First-principles data

- Cd$_3$Ag$_3$Mg$_2$ [P-6m2, #187], gold-for-cadmium substitution (AuCd), substituted fraction x = 1/9: r²SCAN+D3(BJ) (remark: doubtful: it includes the strain energy of another functional's geometry) energy of substitution -0.71 eV
- ZnPd$_4$Sr$_2$Si$_3$ [P-4m2, #115], antimony-for-silicon substitution (SbSi) (4-fold site), substituted fraction x = 1/12: PBEsol energy of substitution -0.24 eV
- CdPb$_6$Te$_7$ [I4/mmm, #139], gallium-for-lead substitution (GaPb) (site 2 of 3), substituted fraction x = 1/12: PET-OMat-S (machine-learned potential) energy of substitution 0.70 eV
- SiBiSe$_3$ [R-3, #148], indium-for-silicon substitution (InSi), substituted fraction x = 1/6: r²SCAN+rVV10 energy of substitution 0.70 eV